First-principles data

Y₂AgHg (space group Fm3̄m); r2SCAN meta-GGA; root-mean-square Fermi speed ⟨v_F²⟩^(1/2) 4.87 10⁵ m/s; a-axis plasma frequency 4.38 eV; plasma frequency along the b axis 4.38 eV; c-axis plasma frequency 4.38 eV
WZnAl2 (space group I4/mmm); r2SCAN meta-GGA; root-mean-square Fermi speed ⟨v_F²⟩^(1/2) 6.83 10⁵ m/s; a-axis plasma frequency 2.40 eV; plasma frequency along the b axis 2.40 eV; c-axis plasma frequency 2.21 eV